Computed values

* gas-phase reaction Zr(OEt)4 → Zr(OEt)3 + OEt: r2SCAN-D4//PBE0-D3(BJ) (remark: not checked against measurements) reaction enthalpy for bond cleavage at 298 K 444.4 kJ mol⁻¹
* gaseous ClF, name: chlorine monofluoride: PBE0-D3(BJ)//ωB97X-D3(BJ) (remark: not checked against measurements) ionization energy without geometry relaxation 12.60 eV, ionization energy (adiabatic) 12.44 eV, VEA 0.54 eV, AEA 2.49 eV, anion vertical detachment energy 4.38 eV
* amorphous phase of In-Ga-Zn-O with 2:1:2 cation stoichiometry, In atom (with a share of the trapped electrons; neighbours O at 2.11, 2.12, 2.14 and 2.31 Å; nearest metal Ga at 2.75 Å; 1.92 Å from the defect) at an O vacancy (charge 0; the missing O was bonded to 3 In and 1 Ga; nearest metals Ga at 1.6 Å, In at 1.9 Å, In at 2.4 Å, In at 2.4 Å and Ga at 3.5 Å): LAK on r2SCAN geometries (remark: such values missed their lab check, which had only other elements; a learned potential made the glass) QCC C_Q for In-115 -159 MHz, asymmetry parameter η of the electric field gradient tensor 0.71
* titanium cluster (n = 3) on a monolayer WSe2 support: r2SCAN+rVV10 (remark: this method missed its lab check; reactions weren't searched for, so a lower one may exist) energy of the surface-bond-breaking configuration relative to the lowest-energy intact configuration -3.32 eV
* amorphous Al2O3 with 7.2 OH per nm², reaction O-H* + AlMe3 → O-AlMe2* + CH4 (AlMe3 = trimethylaluminium) at a full inhibitor layer of aniline (bound by aniline + OH* → C6H6N* + H2O; 4.5 per nm²), less one molecule per cell,, 1.11 nm² cell, gas at 10 Pa: transition-state theory on ωB97M-V//r2SCAN+rVV10 (remark: not checked against measurements; one patch of a glass that a learned potential made; the slab has a lower form; with estimated vibrations) log10 of the net rate per site in s⁻¹ at 150 °C, ignoring competing reactions -4.9, log10 of the net rate per site in s⁻¹ at 250 °C, ignoring competing reactions -4.0, log10 of the net rate per site in s⁻¹ at 350 °C, ignoring competing reactions -3.8
* In (I4/mmm), body-centred tetragonal structure, in tension along [001], other stresses relaxed: RPBE (remark: not checked against measurements; in r2SCAN the structure is unstable, or nearly so, even before it's strained; earlier instabilities weren't tested) engineering tensile strain at peak stress 45 %
* Cl in place of one Si atom 4.4 Å below the Si-terminated tetragonal MoSi2(112) surface: RPBE on rescaled rev-vdW-DF2 geometries (remark: the same calculation in rev-vdW-DF2 missed its lab check on pure metals) formation energy of substitutional Cl on the Si site relative to HCl(g) − 1/2 H2(g) and Si(s) 4.33 eV
* gas-phase dissociative electron attachment e⁻ + Zr(NH2)(NMe2)2 → Zr(NMe2)2⁻ + NH2: ωB97M-V//ωB97X-D3(BJ) (remark: not checked against measurements) thermochemical threshold Eth(0 K) 4.08 eV
* amorphous In-Ga-Zn oxide (In:Ga:Zn = 10:1:1), O atom (bonded to 4 In at 2.14 to 2.28 Å), defect-free, quenched sample 4: LAK on r2SCAN geometries (remark: such values missed their lab check; a learned potential made the glass) oxygen-17 quadrupolar coupling C_Q -2.16 MHz
* m-HfO2, Ag at an interstitial site, N↑ − N↓ equivalent to 1 μB at q = 0 and 0 μB at q = -1: DD-r2SCAN + one-dimensional multiphonon theory with HSE06 coupling (remark: one charge is never the lowest (negative U); one vibration describes it poorly; near or past the s-wave limit, so it only shows fast capture; such values missed their lab check badly, and real capture can be far faster) electron capture cross-section σn at 300 K via direct multiphonon emission, defect charge q = 0 before capture 9.6e-14 cm²
* ZrHfO4 (Pc), Al-on-Zr substitution, polar orthorhombic phase, Hf and Zr in alternate (001) planes, charge 0, spin 1/2, about C1 symmetry, nucleus: Zr with 7 O at 2.00 to 2.47 Å, 2.47 Å from the atom with the most spin: HSE06 hybrid DFT (remark: a lower, rearranged state exists) ⁹¹Zr quadrupole coupling constant CQ -39.8 MHz, ηQ 0.65, N↑ − N↓ in the atom's Voronoi cell -0.008 electrons, s-projected spin magnetization within the atom's PAW sphere -0.001 electrons, d-projected spin magnetization within the atom's PAW sphere -0.005 electrons
* Al adatom on Al-terminated D513 Ni2Al3(0001), ideal surface with the energetically preferred termination: RPBE (remark: not checked against measurements; this ideal face wouldn't be stable in equilibrium) effective formation energy E_f,eff at T = 300 °C, referenced to the stoichiometric bulk -0.03 eV
* Ge-Ge bond cleavage by HCl in the germanium cluster model Ge(GeH3)(OH)2-GeH3 in water, with 3 extra waters treated explicitly, 1 mol L⁻¹ preassembled etchant, direct pathway involving no adduct: ωB97M-V/C-PCM//B3LYP-D4 (remark: this method missed its lab check; ωB97M-V's barriers for Ge and SiGe are far above those from measured etch rates) Gibbs free energy barrier at 25 °C (largest rise from the reactants or any preceding minimum, including off-path minima) 136.9 kJ mol⁻¹, log10 of the pseudo-first-order Eyring rate constant per bond in s⁻¹ at 25 °C and 1 mol/L preassociated etchant -11.2
* silylated SiO2 (α-cristobalite, (101) face) with 2.4 –OSi(CH₃)₃ and 2.4 residual OH per nm², N atom (in C2H6N; bonded to 2 C, and to Si of the surface) of reacted Sn(NMe2)4 (split into C4H12N2Sn (with no bond to the surface), C2H6N (on Si) and C3H9N (with CH3 from the slab, with no bond to the surface)), θ = 0.61 nm⁻²: r2SCAN ΔSCF on r2SCAN+rVV10 geometries (remark: its lab check passed, but had no case like this; one of several forms of this termination; other products may be lower) N 1s binding energy (referenced to the vacuum level of the adsorbate-free surface, calibrated to one measured line) 402.79 eV
* stack of monoclinic HfO2(010) between TiN(001) electrodes, at interface 2: DFT (PBEsol) (remark: one small model of the interface; the same calculation in HSE06 failed its lab check on electron barriers) p-type SBH, EF − E_VBM(oxide) 3.37 eV
* F-43m 3C-SiC with As impurities filling 3.7% of the C sites (N_As = 1.8×10²¹ cm⁻³), periodic charge-neutral doping, pristine r2SCAN lattice constants, SOC not included: TASK on r2SCAN geometries (remark: not checked against measurements) free-electron count per dopant 1
* ZrO2 (polar orthorhombic Pca2₁) doped with Al on 6.25% of the cation sublattice and charge-balanced by vacancies on 1.56% of O sites, coherent with the (001) plane of the polar phase at +2% biaxial strain, in its own most stable orientation, one SQS supercell (Zr30Al2O63): HSE06 on r2SCAN+rVV10 geometries (remark: not checked against measurements) theoretical E_gap (counting any defect levels) 5.09 eV
* AlN(11-20) surface without adsorbates, reaction SiH4(g) → SiH3* + H* (dissociative adsorption; SiH3 goes to the N atom and H to the Al atom) at two bonded surface atoms (bare Al and bare N), 1.07 nm² slab cell: RPBE//r2SCAN+rVV10 (remark: r2SCAN+rVV10 missed its lab check on barriers) activation barrier relative to the adsorbed state 0.07 eV, transition-state energy relative to the separated reactants -0.07 eV, reverse activation energy 0.81 eV
* atomic Kr (one atom) on free-standing graphene with a single-ring hexavacancy lined by 6 O atoms in place of its rim carbons, at the penetration transition state: r2SCAN+rVV10 sheet deformation energy 0.04 eV, total magnetic moment 0.00 Bohr magnetons
* non-crystalline In-Zn oxide of metal composition In:Zn = 1:3, O atom (bonded to 2 In and 2 Zn at 1.93 to 2.16 Å), defect-free, melt-quenched sample 2: r2SCAN meta-GGA (remark: such values missed their lab check; a learned potential made the glass) oxygen-17 quadrupolar coupling C_Q -1.58 MHz, asymmetry parameter η of the electric field gradient tensor 0.77
* capture of a free electron by vapor-phase Zr(OH)2 with dissociation to Zr(OH)⁻ + OH: PBE0-D3(BJ)//ωB97X-D3(BJ) (remark: not checked against measurements; a ground state's spin is unsure) thermochemical threshold Eth(0 K) 4.86 eV
* SiCl2SiCl3(ads) → SiCl3(ads) + SiCl2(ads) on mixed-terminated (Co/Si) CoSi2(110): harmonic transition-state theory on RPBE//rev-vdW-DF2 log10 of the forward rate coefficient in s⁻¹ at 200 °C 3.8, log10 of the forward rate coefficient in s⁻¹ at 300 °C 5.4, log10 of the forward rate coefficient in s⁻¹ at 400 °C 6.5, lg(k_rev/s⁻¹) at 300 °C, site-normalised, unit coverages 1.5
* SiCl2I2* → SiClI2* + Cl* on the Si-terminated tetragonal WSi2(112) surface: harmonic transition-state theory on RPBE//rev-vdW-DF2 (remark: an adsorbate has partly split; further bonds break past the saddle) log10 of the forward rate coefficient in s⁻¹ at 200 °C 4.0, log10 of the forward rate coefficient in s⁻¹ at 300 °C 5.5, log10 of the forward rate coefficient in s⁻¹ at 400 °C 6.6
* Al3Nb (I4/mmm), O bound to the Nb vacancy, vacancy creation plus O insertion beside 4 Al, H2O dissociating to supply O and give off H2, removed Nb at the pure element's chemical potential: PBEsol on rescaled r2SCAN geometries (remark: not checked against measurements) solution energy without ZPE correction 1.65 eV, ZPE-corrected solution energy (ZPE from r2SCAN) 1.42 eV